Simulation summary

| compound | symmetry | functional | result |
|---|---|---|---|
| Ti4CoC2 | Cmcm | DFT (r2SCAN) | mean Ti Bader volume 9.8 Å3; mean Co Bader volume 20.2 Å3; mean C Bader volume 13.3 Å3 |
| AgF3 (silver trifluoride) | P6_122, hexagonal | r²SCAN + SOC | VB spin splitting 7 meV; valence-band spin-splitting constant 0.20 eV Å; magnitude of the conduction-band spin splitting 0.00 meV; conduction-band spin-splitting coefficient α 0.09 eV Å |